{"formula": "α-quartz silica", "sg": "P3221, #154", "case": "Si-site Cu, charge +1, spin 2, about C2 symmetry, nucleus: O with 1 Si at 1.65 Å and 1 Cu at 1.74 Å, 1.74 Å from the atom with the most spin, mean of 2 alike", "xc": "PBEsol on HSE06 geometries", "remark": "a lower, rearranged state exists", "isotropic hyperfine parameter a for ¹⁷O [MHz]": -8.87, "A_dip(¹⁷O) (A∥ = A_iso + 2A_dip) [MHz]": -4.64, "oxygen-17 quadrupole coupling constant (QCC) [MHz]": 1.97, "integrated spin magnetization in the atom's Voronoi volume [electrons]": 0.444}
{"formula": "monoclinic hafnium oxide", "case": "O-site C adjacent to O-site F, charge 0, spin 1/2, on the O site with 4 Hf at a mean 2.20 Å and the O site with 3 Hf at a mean 2.08 Å, about C1 symmetry, nucleus: O with 3 Hf at 2.04 to 2.16 Å, 2.99 Å from the atom with the most spin", "xc": "HSE06", "remark": "this charge is never the stable one", "isotropic hyperfine parameter a for ¹⁷O [MHz]": -5.51, "A_dip(¹⁷O) (A∥ = A_iso + 2A_dip) [MHz]": -3.52, "oxygen-17 quadrupole coupling constant (QCC) [MHz]": -0.72, "quadrupole asymmetry parameter": 0.59, "integrated spin magnetization in the atom's Voronoi volume [electrons]": 0.024, "s-projected spin magnetization within the atom's PAW sphere [electrons]": 0.001}